Relaxed structures from a DFT study of O on As's site at the Al core of the 30° Shockley partial in AlAs (F-43m)

They can include metastable forms and reference structures, such as a clean host or a free molecule. Learned potentials proposed many of the starting structures, and made any amorphous part.

The defect in the dipole's cell (Al288As287O, charge +3), relaxed in r2SCAN:
576
Lattice="21.4726 -19.6914 0.9582 20.3661 19.6914 -0.876 0 0 16.0645" pbc="T T T"
As 12.51 9.419 -0.379
Al 14.843 10.236 -0.264
Al 28.777 10.216 -0.297
As 14.868 12.71 -0.254
As 17.216 6.144 -0.203
As 24.188 6.131 -0.15
Al 19.539 6.954 -0.163
Al 26.486 6.961 -0.197
As 19.511 9.412 -0.188
As 26.466 9.407 -0.216
Al 21.83 10.226 -0.176
As 21.832 12.684 -0.153
Al 17.206 13.512 -0.174
Al 24.146 13.499 -0.177
As 21.959 2.855 -0.07
Al 31.374 3.644 -0.074
Al 17.288 3.689 -0.13
Al 24.263 3.678 -0.076
As 17.264 15.977 -0.101
As 24.168 15.957 -0.11
Al 19.603 16.807 -0.068
Al 15.242 0.416 0.041
Al 22.075 0.401 0.044
Al 28.981 0.441 0.037
As 29.027 2.889 -0.05
As 12.996 -0.463 0.126
Al 26.906 -2.874 0.249
Al 13.018 -2.925 0.278
As 29.337 -6.954 0.386
As 31.678 -3.603 0.38
Al 10.746 -6.311 0.464
Al 31.662 -6.104 0.479
As 10.781 -3.901 0.468
As 8.409 -7.034 0.598
Al 6.102 -2.906 0.707
Al 33.998 -2.761 0.776
As 6.144 -0.433 0.842
Al 3.905 0.441 0.941
As 41.244 -0.418 1.028
As 34.099 -0.25 1.095
Al 38.947 0.42 1.072
As 4.229 2.884 1.193
O 32.514 2.921 1.202
Al 34.26 3.628 1.336
Al 6.594 3.683 1.265
As 6.651 6.145 1.368
As 34.512 6.088 1.491
Al 8.998 6.93 1.552
Al 11.344 10.258 1.606
As 11.44 2.817 1.663
As 13.706 6.139 1.709
Al 29.947 6.984 1.676
As 29.952 9.424 1.696
As 9.594 -0.618 1.753
Al 13.764 3.678 1.786
As 27.656 6.156 1.808
Al 16.035 6.957 1.79
As 16.018 9.421 1.755
As 22.991 9.407 1.831
Al 18.347 10.23 1.815
Al 25.301 10.223 1.797
As 18.361 12.693 1.836
As 25.298 12.675 1.816
As 18.465 2.863 1.902
As 25.444 2.857 1.934
Al 20.78 3.679 1.923
Al 27.728 3.716 1.875
As 20.708 6.134 1.855
Al 23.019 6.952 1.853
Al 20.686 13.51 1.862
As 20.734 15.972 1.934
Al 23.057 16.803 1.922
As 30.254 -0.274 1.984
Al 25.544 0.401 2.047
Al 21.061 -15.981 2.149
As 16.313 -0.415 2.104
As 23.251 -0.426 2.062
Al 11.786 0.402 2.053
Al 18.617 0.41 2.063
Al 32.282 1.232 2.109
As 18.729 -16.815 2.181
As 21.137 -13.524 2.232
Al 23.467 -12.704 2.245
As 21.079 -3.699 2.185
Al 16.442 -2.871 2.21
Al 23.394 -2.883 2.194
Al 16.482 -12.743 2.288
As 16.505 -10.28 2.322
As 23.495 -10.241 2.277
Al 18.827 -9.442 2.278
Al 25.825 -9.423 2.323
As 18.814 -6.981 2.265
As 25.828 -6.953 2.298
Al 14.185 -6.165 2.347
Al 21.133 -6.159 2.25
As 14.144 -3.708 2.306
As 28.142 -3.637 2.285
Al 30.466 -2.754 2.313
Al 28.157 -6.122 2.369
Al 9.565 -3.019 2.393
As 30.494 -10.279 2.467
Al 11.897 -9.449 2.463
As 11.883 -7.007 2.496
As 32.837 -6.945 2.509
Al 7.243 -6.215 2.615
Al 35.172 -6.133 2.69
As 7.255 -3.765 2.664
As 35.216 -3.648 2.749
Al 7.494 0.411 2.73
Al 37.582 -2.875 2.864
As 2.827 -0.423 2.955
Al 0.538 0.422 2.996
As 37.771 -0.413 3.05
Al 35.48 0.406 3.093
As 7.815 2.821 3.259
As 35.486 2.883 3.332
Al 33.458 6.988 3.529
Al 10.187 3.587 3.604
As 10.18 6.073 3.589
As 12.511 9.417 3.637
As 31.13 6.202 3.67
Al 12.509 6.936 3.694
Al 14.842 10.24 3.747
Al 28.779 10.236 3.71
As 14.947 2.857 3.835
As 17.211 6.137 3.814
Al 26.488 6.971 3.819
As 19.512 9.412 3.828
As 26.471 9.418 3.798
Al 21.832 10.229 3.841
As 14.861 12.716 3.75
Al 17.2 13.512 3.841
Al 24.161 13.511 3.839
As 28.821 2.841 3.904
As 21.959 2.858 3.942
Al 17.277 3.678 3.89
Al 24.26 3.684 3.929
As 24.19 6.137 3.864
Al 19.535 6.952 3.854
As 21.843 12.69 3.862
As 17.251 15.977 3.912
As 24.213 15.974 3.904
Al 28.989 0.371 4.003
Al 19.587 16.805 3.95
As 22.207 -16.811 4.144
As 19.804 -0.419 4.068
As 26.7 -0.428 4.073
Al 15.088 0.409 4.079
Al 22.1 0.404 4.063
Al 17.503 -15.982 4.156
Al 24.546 -15.983 4.164
Al 19.974 -12.706 4.242
As 17.612 -3.698 4.213
As 24.582 -3.699 4.22
Al 19.917 -2.875 4.185
As 12.75 -0.43 4.189
Al 30.949 3.873 4.191
As 17.643 -13.531 4.279
As 24.622 -13.524 4.255
Al 26.958 -12.711 4.323
As 19.994 -10.248 4.281
As 26.993 -10.243 4.343
Al 15.377 -9.432 4.341
Al 22.32 -9.429 4.279
As 15.355 -6.982 4.336
As 22.308 -6.969 4.265
Al 17.665 -6.154 4.274
Al 24.633 -6.158 4.291
Al 12.96 -2.883 4.298
Al 26.899 -2.877 4.258
As 13.068 -10.269 4.433
Al 29.327 -9.43 4.449
As 29.343 -6.945 4.397
As 31.701 -3.588 4.369
Al 10.691 -6.148 4.487
Al 31.666 -6.09 4.48
As 10.647 -3.661 4.497
As 8.4 -7.006 4.611
Al 6.173 -2.905 4.718
Al 34.058 -2.841 4.768
As 6.424 -0.438 4.809
Al 32.263 0.893 4.791
Al 4.082 0.41 4.929
As 34.32 -0.395 5.098
As 41.197 -0.42 5.055
Al 38.91 0.422 5.093
As 4.257 2.867 5.197
Al 6.609 3.672 5.263
As 6.658 6.138 5.37
Al 34.593 3.825 5.453
As 34.606 6.246 5.532
Al 9.001 6.929 5.559
Al 11.342 10.259 5.618
As 11.397 2.787 5.704
As 13.694 6.121 5.729
Al 29.946 7.007 5.726
As 29.949 9.442 5.704
Al 13.742 3.654 5.813
As 27.657 6.156 5.823
Al 16.028 6.949 5.806
As 16.013 9.416 5.768
As 22.991 9.405 5.847
Al 18.344 10.227 5.83
Al 25.301 10.22 5.815
As 18.36 12.691 5.848
As 25.294 12.67 5.837
As 18.468 2.864 5.915
As 32.34 3.047 5.92
Al 20.781 3.68 5.937
Al 27.674 3.711 5.92
As 20.709 6.135 5.87
Al 23.02 6.951 5.87
Al 20.687 13.509 5.875
As 20.737 15.971 5.941
Al 23.061 16.808 5.925
As 30.349 -0.304 5.971
Al 18.627 0.41 6.049
As 25.404 2.853 5.958
As 18.681 -16.806 6.146
Al 21.029 -15.98 6.141
As 16.331 -0.421 6.058
As 23.261 -0.423 6.092
Al 25.557 0.4 6.076
As 21.127 -13.523 6.242
As 21.086 -3.689 6.207
Al 16.443 -2.876 6.209
Al 23.401 -2.879 6.211
Al 16.554 -12.659 6.311
Al 23.458 -12.7 6.258
As 16.539 -10.215 6.346
As 23.49 -10.238 6.29
Al 18.856 -9.409 6.297
Al 25.822 -9.424 6.339
As 18.828 -6.956 6.286
As 25.827 -6.956 6.312
Al 14.19 -6.17 6.345
Al 21.146 -6.146 6.268
As 14.145 -3.716 6.282
As 28.143 -3.652 6.289
Al 30.466 -2.775 6.3
Al 11.659 0.388 6.271
Al 11.903 -9.454 6.444
As 11.887 -7.013 6.438
Al 28.156 -6.131 6.381
As 30.493 -10.28 6.477
As 32.834 -6.944 6.519
Al 7.238 -6.226 6.644
Al 9.538 -3.015 6.631
Al 35.176 -6.162 6.715
As 7.233 -3.78 6.719
As 35.228 -3.688 6.78
Al 37.585 -2.886 6.889
As 2.85 -0.415 6.905
Al 0.552 0.422 6.972
Al 7.363 0.434 6.952
As 37.762 -0.422 7.095
Al 35.496 0.467 7.101
As 9.539 -0.609 7.251
As 7.774 2.854 7.295
As 35.687 2.905 7.417
Al 10.163 3.605 7.633
As 10.169 6.085 7.606
Al 33.44 7.043 7.56
As 12.509 9.418 7.65
As 31.122 6.252 7.731
Al 12.504 6.939 7.709
Al 28.774 10.222 7.738
As 14.972 2.861 7.849
As 17.217 6.148 7.831
Al 26.488 6.962 7.842
As 19.512 9.412 7.845
As 26.467 9.408 7.816
Al 14.844 10.231 7.766
As 14.868 12.702 7.775
As 28.857 2.901 7.922
Al 17.292 3.691 7.905
Al 31.087 3.834 7.855
As 24.188 6.134 7.883
Al 19.541 6.955 7.871
Al 21.832 10.224 7.859
As 21.832 12.683 7.879
Al 17.205 13.507 7.858
Al 24.148 13.497 7.857
As 17.266 15.974 7.931
As 24.167 15.955 7.922
Al 29.068 0.458 7.953
As 21.946 2.855 7.964
Al 24.243 3.682 7.96
Al 19.605 16.804 7.967
As 22.199 -16.809 8.135
As 19.773 -0.413 8.089
As 26.784 -0.414 8.079
Al 15.241 0.417 8.074
Al 22.081 0.401 8.081
Al 17.635 -15.968 8.214
Al 24.545 -15.987 8.16
As 17.597 -3.684 8.232
As 24.598 -3.687 8.234
Al 19.908 -2.868 8.201
As 12.996 -0.462 8.158
As 17.68 -13.513 8.301
As 24.621 -13.527 8.259
Al 19.999 -12.691 8.266
Al 26.96 -12.724 8.331
As 20.011 -10.235 8.299
Al 22.333 -9.42 8.299
As 22.319 -6.96 8.281
Al 24.643 -6.15 8.306
Al 17.66 -6.139 8.293
Al 13.019 -2.924 8.31
Al 26.92 -2.874 8.264
As 26.992 -10.254 8.356
Al 15.377 -9.406 8.364
As 15.345 -6.956 8.358
As 29.338 -6.957 8.412
As 31.684 -3.601 8.385
As 13.057 -10.209 8.46
Al 29.326 -9.441 8.463
Al 10.749 -6.311 8.495
Al 31.663 -6.106 8.496
As 10.782 -3.901 8.499
As 8.41 -7.03 8.628
Al 6.103 -2.91 8.74
Al 34.046 -2.895 8.784
As 6.142 -0.436 8.875
Al 3.903 0.44 8.974
As 34.314 -0.419 9.086
As 41.248 -0.422 9.068
Al 38.954 0.419 9.109
As 4.22 2.884 9.218
Al 6.587 3.681 9.293
As 6.646 6.142 9.398
Al 34.613 3.795 9.458
As 34.601 6.223 9.534
Al 32.258 0.66 9.592
Al 8.994 6.926 9.582
Al 11.34 10.252 9.636
As 11.439 2.817 9.695
As 13.704 6.14 9.741
As 29.947 9.456 9.742
As 9.593 -0.619 9.784
As 32.305 3.031 9.806
Al 13.764 3.679 9.819
As 27.663 6.157 9.847
Al 16.034 6.959 9.824
Al 29.947 7.024 9.755
As 16.015 9.423 9.792
Al 18.346 10.229 9.848
Al 25.308 10.219 9.836
As 18.47 2.866 9.939
Al 27.688 3.711 9.927
As 20.712 6.136 9.89
Al 23.025 6.951 9.893
As 22.996 9.405 9.866
As 18.359 12.692 9.87
As 25.301 12.672 9.85
Al 20.685 13.508 9.896
As 25.416 2.857 9.974
Al 20.788 3.681 9.967
As 20.735 15.969 9.969
Al 23.058 16.801 9.956
As 16.314 -0.411 10.137
As 23.282 -0.421 10.091
As 30.186 -0.413 10.073
Al 11.785 0.402 10.085
Al 18.617 0.413 10.096
Al 25.583 0.405 10.071
As 18.763 -16.815 10.201
Al 21.084 -15.982 10.174
As 21.09 -3.687 10.215
Al 16.445 -2.867 10.243
Al 23.405 -2.876 10.222
As 21.144 -13.523 10.264
Al 16.553 -12.668 10.322
Al 23.471 -12.705 10.276
As 23.494 -10.244 10.309
Al 18.857 -9.409 10.31
As 18.83 -6.956 10.297
As 25.818 -6.967 10.329
Al 21.147 -6.144 10.281
As 14.146 -3.702 10.339
As 28.116 -3.684 10.311
As 16.54 -10.222 10.356
Al 25.822 -9.434 10.355
Al 14.187 -6.158 10.38
Al 28.145 -6.158 10.399
Al 9.565 -3.02 10.425
Al 30.449 -2.881 10.354
As 30.49 -10.284 10.497
Al 11.9 -9.438 10.503
As 11.886 -6.997 10.53
As 32.831 -6.952 10.537
Al 7.247 -6.222 10.654
Al 35.176 -6.174 10.734
As 7.257 -3.77 10.698
As 35.227 -3.698 10.801
Al 7.494 0.41 10.762
Al 37.586 -2.896 10.902
As 2.828 -0.425 10.99
Al 0.539 0.42 11.035
As 37.767 -0.428 11.096
Al 35.51 0.466 11.13
As 7.811 2.821 11.289
As 35.698 2.903 11.431
Al 10.184 3.587 11.635
As 10.177 6.073 11.621
Al 33.452 7.006 11.574
As 31.133 6.218 11.739
Al 12.507 6.936 11.726
As 12.507 9.417 11.67
Al 31.093 3.797 11.817
As 17.21 6.138 11.848
As 26.477 9.413 11.839
Al 14.84 10.237 11.789
Al 28.788 10.228 11.774
As 14.858 12.713 11.805
As 14.947 2.858 11.867
As 28.859 2.886 11.937
Al 17.278 3.679 11.924
As 24.201 6.135 11.905
Al 19.535 6.952 11.888
Al 26.503 6.963 11.863
As 19.513 9.412 11.86
Al 21.833 10.228 11.874
As 21.844 12.689 11.894
Al 17.198 13.507 11.877
Al 24.163 13.509 11.871
As 24.215 15.972 11.936
As 21.978 2.861 11.988
Al 24.286 3.684 11.993
As 17.25 15.972 11.955
Al 19.587 16.801 11.986
As 19.811 -0.414 12.096
As 26.733 -0.43 12.11
Al 15.087 0.41 12.111
Al 22.109 0.407 12.087
Al 28.998 0.447 12.068
As 22.212 -16.812 12.182
Al 17.649 -15.967 12.229
Al 24.549 -15.986 12.198
As 17.616 -3.692 12.246
Al 19.923 -2.87 12.216
As 12.749 -0.429 12.222
As 17.678 -13.513 12.317
As 24.621 -13.527 12.289
Al 19.999 -12.692 12.281
As 20.007 -10.235 12.315
Al 22.33 -9.422 12.314
As 22.312 -6.963 12.298
Al 24.635 -6.158 12.324
Al 17.67 -6.146 12.308
As 24.584 -3.695 12.252
Al 12.96 -2.882 12.332
Al 26.904 -2.888 12.289
Al 26.957 -12.716 12.357
As 26.989 -10.25 12.377
Al 15.384 -9.419 12.378
As 15.36 -6.971 12.371
As 29.335 -6.962 12.433
As 31.686 -3.624 12.427
As 13.075 -10.253 12.473
Al 29.324 -9.443 12.483
Al 10.691 -6.147 12.524
Al 31.663 -6.124 12.522
As 10.647 -3.66 12.531
As 8.403 -7.011 12.656
Al 6.175 -2.907 12.75
Al 34.05 -2.902 12.809
As 6.428 -0.439 12.842
Al 4.086 0.41 12.962
As 34.31 -0.429 13.105
As 41.191 -0.424 13.092
Al 38.906 0.424 13.141
As 4.258 2.867 13.233
Al 6.61 3.672 13.297
As 6.658 6.137 13.405
Al 34.62 3.774 13.473
As 34.596 6.209 13.563
Al 9.001 6.928 13.594
Al 32.267 0.636 13.694
As 11.395 2.788 13.735
Al 11.342 10.257 13.656
As 32.312 3.015 13.79
Al 13.74 3.654 13.844
As 13.693 6.121 13.761
Al 16.026 6.948 13.839
Al 29.984 6.948 13.793
As 16.013 9.414 13.805
As 29.961 9.4 13.764
Al 25.301 10.219 13.849
As 18.471 2.863 13.948
As 20.71 6.134 13.903
As 27.678 6.148 13.871
Al 23.021 6.951 13.903
As 22.99 9.404 13.88
Al 18.344 10.226 13.863
As 18.362 12.69 13.883
As 25.294 12.669 13.871
Al 20.687 13.508 13.907
As 25.483 2.864 14.014
Al 20.785 3.679 13.973
Al 27.786 3.708 13.993
As 20.74 15.971 13.975
Al 23.062 16.807 13.957
As 16.332 -0.421 14.089
As 23.259 -0.42 14.116
As 30.174 -0.421 14.11
Al 18.628 0.41 14.077
Al 25.552 0.408 14.102
As 18.734 -16.813 14.237
Al 21.064 -15.981 14.201
As 21.087 -3.688 14.239
Al 16.443 -2.876 14.242
Al 23.402 -2.876 14.244
As 21.133 -13.523 14.284
Al 16.543 -12.675 14.34
Al 23.461 -12.701 14.296
As 23.488 -10.242 14.327
Al 18.853 -9.413 14.329
As 18.827 -6.959 14.319
As 25.813 -6.969 14.348
Al 21.144 -6.146 14.302
As 14.145 -3.716 14.316
As 28.105 -3.688 14.332
Al 11.659 0.389 14.304
As 16.536 -10.227 14.378
Al 25.818 -9.434 14.375
Al 14.189 -6.171 14.38
Al 28.141 -6.16 14.419
Al 30.434 -2.884 14.382
As 30.493 -10.281 14.514
Al 11.897 -9.456 14.481
As 11.886 -7.014 14.475
As 32.832 -6.947 14.565
Al 7.238 -6.225 14.681
Al 9.538 -3.014 14.664
Al 35.167 -6.143 14.766
As 7.233 -3.779 14.753
As 35.203 -3.657 14.855
Al 37.572 -2.887 14.927
As 2.854 -0.416 14.936
Al 0.557 0.422 15.005
Al 7.365 0.435 14.985
As 37.73 -0.422 15.131
Al 35.455 0.454 15.221
As 9.54 -0.609 15.285
As 7.777 2.855 15.328
As 35.642 2.892 15.476
As 10.171 6.086 15.64
Al 33.43 7.026 15.593
Al 10.164 3.606 15.666
Al 12.505 6.939 15.743
As 31.17 6.1 15.792
As 14.969 2.859 15.88
As 19.769 -0.416 16.118
As 26.716 -0.421 16.117
As 22.215 -16.812 16.193
Al 24.555 -15.987 16.204
Al 19.905 -2.872 16.233
Al 17.603 -15.971 16.265
As 17.661 -13.522 16.336
As 24.624 -13.527 16.296
Al 19.986 -12.698 16.302
As 20.001 -10.243 16.333
Al 22.325 -9.425 16.334
As 22.312 -6.966 16.316
Al 24.635 -6.154 16.343
Al 17.655 -6.148 16.326
As 17.595 -3.691 16.264
As 24.588 -3.693 16.271
Al 26.963 -12.723 16.367
As 26.993 -10.253 16.391
Al 15.371 -9.422 16.395
As 15.342 -6.969 16.391
As 13.053 -10.227 16.489
Al 29.326 -9.439 16.501
